At the r2SCAN meta-GGA level, Li4Be3(PO4)3Cl in P-43n (remark: signs depend on the cell's orientation) shows a nonlinear optical coefficient d14 of 0.46 pm/V.
At the r²SCAN+rVV10 level, cubic ordered Hg0.25Cd0.75S in P-43m (at 300 K) shows a frequency below which phonons contribute 50% of κL in 100 nm grains of 53 cm^-1 and a frequency below which phonons contribute 90% of κL in 100 nm grains of 119 cm^-1.